Simulation summary

Compound & System & Theory & Remark & Thermodynamic transition level ε(+2/+1) relative to the valence band maximum of amorphous InGaZnO$_4$ [eV] \\
\hline
substitutional nitrogen (N_O) near the interface in an amorphous SiO$_2$-on-InGaZnO$_4$ stack, both layers amorphous & at a depth of 3.0 Å in amorphous InGaZnO$_4$ from interface 1, with 1 Ga, 1 In and 2 Zn nearest neighbors & HISS & one site in one model; a metastable level in HSE06; includes a wider rearrangement of the stack; not converged with the cell's size; its depth differs with its charge; the same calculation in HSE06 missed its lab check & 1.63 \\